Compound, Symmetry, System, measured, Theory, Remark, Result
Sr2CN2F2, P-3m1, -, -, HISS, -, electron effective mass 0.63 m_e
Cd4SeTe3, Pm, -1.5% biaxial (001) strain at constant perpendicular cell length, -, PET-OMAD-S (machine-learned potential), -, lowest optical phonon at the zone centre (negative if imaginary) 20.79 cm⁻¹
Mo3N (molybdenum nitride), P6322, using the Ti3N cell parameters, -, DFT-LDA, -, density of states within about 0.2 eV of the Fermi level 0.692 states/eV per atom
KCoO2 (potassium cobalt oxide), P4/nmm, (001) in-plane biaxial strain of +2%, -, r²SCAN, not the ground state, calculated band gap 1.01 eV
Ba2MgS3 (barium magnesium sulfide), Immm, -, -, SOGGA11, without LO-TO splitting, highest zone-center phonon 244 cm-1
SnGe7Si4, P1, -1.6% biaxial strain in the (001) plane, -, MACE-MPA-0 (machine-learned potential), without LO-TO splitting, highest zone-center phonon 412 cm-1
Sn2SiGe3, P3m1, -, -, TPSS, -, density of states within about 0.2 eV of the Fermi level 0.055 states/eV per atom
ZrSrSi2O7, Cmcm, -, -, r²SCAN+D3(BJ), -, calculated band gap 5.26 eV
black P, Cmce, +4.5% shear strain between [100] and [001], -, r²SCAN+rVV10, -, density of states within about 0.2 eV of the Fermi level 0.018 states/eV per atom; energy relative to the unstrained cell 7.824 meV/atom; shear stress 2.818 GPa
LiAgPb2Br6 (lithium silver lead bromide), R3, -, -, GGA-PBEsol, -, shear modulus (Hill average) 6.09 GPa; Young's modulus (Hill average) 16.87 GPa; elastic constant C11 33.98 GPa; elastic constant C12 23.45 GPa; elastic constant C13 20.17 GPa
rock-salt BaTe, -, (110) in-plane biaxial strain of -1.5%, -, PET-OMat-S (machine-learned potential), -, lowest optical phonon at the zone centre (negative if imaginary) 85.97 cm⁻¹; mean lattice thermal conductivity at 300 K 6.817 W/(m K); mean lattice thermal conductivity at 300 K with a single isotope of each element 6.986 W/(m K)
Cd2SiGePAs3, P1, -, -, MS0, -, calculated band gap 0.91 eV
1T-VS2, -, -, -, HSE06+D3(BJ), -, magnetic moment 0.33 μB/atom
TlCuTe, P4/nmm, -, -, rVV10, without LO-TO splitting, highest zone-center phonon 120 cm-1
InAl4N5, I-4, -, -, r²SCAN, -, lowest optical phonon at the zone centre (negative if imaginary) 204.3 cm⁻¹; mean lattice thermal conductivity at 300 K 78.18 W/(m K); lattice thermal conductivity across the c axis at 300 K 80.61 W/(m K); lattice thermal conductivity along the c axis at 300 K 73.32 W/(m K); mean lattice thermal conductivity at 300 K with a single isotope of each element 78.43 W/(m K)
Ba3S2Te, P-3m1, -, -, PET-OMAD-S (machine-learned potential), -, formation energy -1.97 eV/atom
BaZnS2 (barium zinc sulfide), R-3m, -, -, HSE, -, density 2.994 g/cm³; mean distance to the nearest neighbour 2.384 Å; lattice constant a 4.871 Å; lattice constant c 21.61 Å; mean distance from the Zn site to its 2 nearest neighbours 2.120 Å
alpha-SnS, Pnma, "+2.4% biaxial strain in the (010) plane, other dimensions held", -, r²SCAN, without LO-TO splitting, highest zone-center phonon 297 cm-1
Cu-Al compound CuAl, Pm-3m, +2.4% biaxial (001) strain at constant perpendicular cell length, "unstrained CuAl (C2/m): band gap 0 eV (metallic, no gap)", BEEF-vdW, -, calculated band gap 0.00 eV
Ca4PbTe5 (calcium lead telluride), I4/mmm, +1.8% shear deformation between [100] and [001], -, PET-OMAD-S (machine-learned potential), without LO-TO splitting, highest zone-center phonon 187 cm-1
GaTlPAs, R3m, using the InGaPAs cell parameters, -, r²SCAN, -, mean distance to the nearest neighbour 2.440 Å; mean distance from the Tl site to its 4 nearest neighbours 2.581 Å
AlB2-type HfB2, -, (10-10) in-plane biaxial strain of +0.75%, "unstrained HfB2 (P6/mmm): band gap 0 eV (a metal, no gap)", r²SCAN, -, calculated band gap 0.00 eV
BeAg2I4 (beryllium silver iodide), I-42m, -, -, PET-MAD-S 1.6 (machine-learned potential), -, formation energy -0.59 eV/atom
TiTa2SiC4, P3m1, -, -, r²SCAN, doubtful; without LO-TO splitting, highest zone-center phonon 721 cm-1